DFT results

3-atom Ta cluster on single-layer hexagonal BN, lowest-energy structure found, unreacted with the surface by GGA-PBEsol (remark: the same calculation in r2SCAN+rVV10 missed its lab check) -> binding energy per atom against isolated adatoms (positive if bound) 4.18 eV, energy to detach one atom as an isolated adatom 7.36 eV, energy per atom relative to the bulk metal 3.79 eV, binding energy per atom against free atoms (positive if bound) 5.14 eV
Al/Ir-terminated IrAl(110) with one Ir atom 4.4 Å below the surface replaced by As by RPBE on rescaled rev-vdW-DF2 geometries (remark: the same calculation in rev-vdW-DF2 missed its lab check on pure metals) -> substitution energy (As taken from gaseous AsH3 minus 3/2 H2, Ir returned to solid Ir) 3.13 eV
Li adatom on free-standing monolayer 2H-MoSe2 by rev-vdW-DF2 (remark: depends on the cell's size; not checked against measurements) -> formation energy when neutral (from bcc Li) 0.06 eV
the gas-phase dissociative electron attachment e⁻ + RuFCl2 → RuCl2 + F⁻ by ωB97M-V//ωB97X-D3(BJ) (remark: not checked against measurements) -> thermochemical threshold energy at 0 K -0.08 eV